Computed values

We ran DFT (r2SCAN) on polar orthorhombic (Pca21) ZrO2 with Ce on 6.25% of the cation sites, with the dopants filling adjacent cation planes in turn, normal to the polar phase's c axis (stress-free, Zr30Ce2O64 cell, single domain, axis 1 the long one and 3 along the polarization as counted from fluorite) (remark: not checked against measurements) and found that its elastic stiffness constant C44 is 83 GPa, its elastic stiffness constant C55 is 78 GPa and its elastic stiffness constant C66 is 114 GPa.

We ran ωB97M-V//ωB97X-D3(BJ) on gaseous SiFBrI (name: bromofluoroiodosilyl radical) and found that its weight of Si-centered 3s orbitals in the relaxed anion's excess-electron orbital is 27 %, its weight of I-centered 5p orbitals in the relaxed anion's excess-electron orbital is 26 %, its weight of Si-centered 3p orbitals in the relaxed anion's excess-electron orbital is 25 %, its weight of Br-centered 4p orbitals in the relaxed anion's excess-electron orbital is 15 %, its weight of F-centered 2p orbitals in the relaxed anion's excess-electron orbital is 4 % and its r_rms (added-electron orbital, anion at its optimized geometry) is 2.2 angstrom.

We ran r2SCAN+rVV10 on ZrO2 (polar orthorhombic, No. 29) doped with Ba and W on 6.25% and 6.25% of the cation sites respectively (zero external stress, one Zr28Ba2W2O64 SQS supercell, one domain, index 1 for the long axis and 3 for the polar axis, pointing along P relative to fluorite) (remark: not checked against measurements) and found that its e31 is -3.64 C/m², its e32 is -1.95 C/m², its e15 is -0.39 C/m² and its e24 is 1.31 C/m².

When O⁺ fragment ion production via e⁻ + ReO3(OH) → ReO2(OH) + O⁺ + 2e⁻ in the gas phase is calculated with ωB97M-V//ωB97X-D3(BJ) (remark: not checked against measurements), the 0 K thermochemical threshold energy is 19.41 eV.

We ran transition-state theory with Eckart tunneling on PBE0-D3(BJ)//ωB97X-D3(BJ) on the reaction of SiHCl3 with N2H4 to form SiCl3NHNH2 and H2 in the gas phase (remark: the same calculation in ωB97M-V missed its lab check on rates) and found that its common logarithm of the high-pressure limiting rate coefficient in cm³ molecule⁻¹ s⁻¹ at 100 °C is -30.6, its common logarithm of the high-pressure limiting rate coefficient in cm³ molecule⁻¹ s⁻¹ at 200 °C is -27.3, its common logarithm of the high-pressure limiting rate coefficient in cm³ molecule⁻¹ s⁻¹ at 300 °C is -25.1 and its common logarithm of the high-pressure limiting rate coefficient in cm³ molecule⁻¹ s⁻¹ at 400 °C is -23.4.

When the solute Sn on the (0001) surface of Ru (P63/mmc) (unreconstructed, with the A step (close-packed, with a square microfacet), on the vicinal (01-19) surface with terraces 10.5 Å wide on average, between A and B steps in turn, one Sn per 8.1 Å of step, with Sn attached to the step as an adatom) is calculated with DFT-PBEsol, the height h above the ideal (unrelaxed) step edge is 0.08 angstrom, the lateral offset from the unrelaxed step edge toward the lower terrace is 2.32 angstrom and the shortest tin-ruthenium distance is 2.74 angstrom.

We ran r2SCAN+rVV10 on one W atom on free-standing monolayer 1H-WS2 with a vacancy of one W and three of its S neighbours (cut from the upper face) (at the transition state for crossing the sheet) (remark: the top is a crossing of two electronic states) and found that its z − z_mid, with z_mid the mid-plane of the sheet is 0.07 angstrom, its Bader partial charge of tungsten is 1.11 e, its distance of closest approach between W and S atoms is 2.36 angstrom, its minimum W-W distance is 2.77 angstrom and its sheet distortion energy (E_dist) is 2.11 eV.

We ran rev-vdW-DF2 on splitting of adsorbed CO into adsorbed carbon and adsorbed O on Si-terminated CoSi2(111) (remark: this method missed its lab check; the surface itself rearranges; a much lower path may exist) and found that its activation energy (E_a) relative to the adsorbed reactant state is 2.15 eV and its energy of the activated complex relative to the reactant in the gas phase is 0.62 eV.

When gaseous ScOF (name: fluorooxoscandium) is calculated with binary-encounter-Bethe (BEB) theory on Hartree-Fock orbitals with an ωB97M-V threshold (remark: not checked against measurements; Hartree-Fock's electronic state may differ from DFT's), the electron-impact ionisation rate coefficient for Maxwellian electrons at kT = 2 eV is 2e-16 m³/s, the electron-impact ionisation rate coefficient for Maxwellian electrons at kT = 3 eV is 1.5e-15 m³/s, the electron-impact ionisation rate coefficient for Maxwellian electrons at kT = 5 eV is 9.2e-15 m³/s and the electron-impact ionisation rate coefficient for Maxwellian electrons at kT = 10 eV is 4.5e-14 m³/s.

We ran DFT (r2SCAN) on an O atom (bonded to 1 Ga and 2 Zn; 2.66 Å from the defect) at an O vacancy holding one H (charge +1; as H on metal; the missing O was bonded to 1 In and 3 Zn; nearest metals Zn at 1.9 Å, In at 1.9 Å, Zn at 2.0 Å, Zn at 3.1 Å and Zn at 3.2 Å) in reduced-density amorphous InGaZnO4 (ρ = 4.75 g cm⁻³) (remark: such values missed their lab check; a learned potential made the glass) and found that its ¹⁷O quadrupole coupling C_Q (eQV_zz/h) is 5.34 MHz and its quadrupolar asymmetry parameter η_Q is 0.47.

We ran r2SCAN ΔSCF on r2SCAN+rVV10 geometries on a Cl atom (bonded to Ta; Cl-Ta 2.32 Å; one of 4 alike) of intact adsorbed TaCl5 on H–Si(100)(2×1) with one Si–H bond per dimer atom (at a coverage of 0.85/nm²) (remark: its lab check passed, but had no case like this) and found that its Cl 2p3/2 core-electron binding energy (CEBE) from the adsorbate-free substrate's vacuum level on a scale anchored to one measured line is 203.84 eV.

We ran DD-r2SCAN on a V_Zr center in HfZrO4 (hafnium zirconate) (No. 7) (spin magnetic moments of 0 and 1 μB in charge states -2 and -3, respectively, metastable in charge state -2) (remark: a lower electronic state was found; one charge is never the lowest (negative U); from an extrapolated curve; such barriers missed their lab check, and real ones can be far lower) and found that its classical activation energy for electron capture at charge -2, from the CC diagram is 0.00 eV and its Marcus barrier height for electron trapping at the defect with charge -2 is 0.07 eV.

We ran r2SCAN+rVV10 on a free-standing (100) film of 4 cation layers cut from rutile (P42/mnm) SnO2 (bare) (remark: not checked against measurements) and found that its avg. bond length (cation layer no. 1 from the surface, top/bottom avg.) is 2.046 angstrom and its avg. bond length (cation layer no. 2 from the surface, top/bottom avg.) is 2.061 angstrom.

When a N_O center in cubic indium sesquioxide (Q = +3 e, N_unpaired = 2, off-site relaxation of N, free-carrier scattering omitted) is calculated with PBEsol (partly with r2SCAN force constants) + T-matrix and Boltzmann transport (remark: the same calculation in r2SCAN missed its lab check on dopants that give free carriers; the defect's scattering is probably a little low; leaves out scattering by the defect's spin or reorientation; rough, as an atom is too loosely held to be harmonic), the κ_lat(300 K) at a defect concentration of 1×10¹⁷ cm⁻³ is 12.8 W/m-K, the phonon heat conductivity for 1 × 10¹⁸ defects per cubic centimetre at 300 K is 12.6 W/m-K, the lattice heat conductivity for 1 × 10¹⁹ defects per cubic centimeter at 300 K is 11.3 W/m-K and the lattice heat conductivity for 1 × 10²⁰ defects per cubic centimetre at 300 K is 7.47 W/m-K.

When SiH2I2 adsorbed on bare α-quartz SiO2(0001) with siloxane-bridge termination (non-dissociative adsorption, θ = 0.70 nm⁻²) is calculated with RPBE-D3//r2SCAN+rVV10 (remark: not checked against measurements), the adsorption energy (negative if bound) is -0.36 eV.

We ran r2SCAN+rVV10//rev-vdW-DF2 on the (111) surface of Ni2Si (dinickel silicide) (No. 62) (outer planes as cut: Si/Ni2/Si/Si at depths of 0.0/0.2/0.4/0.6 Å, axes: 5.0 × 3.7 × 7.0 Å) (remark: not checked against measurements) and found that its surface formation energy (at mid-range chemical potentials) is 2.60 J/m².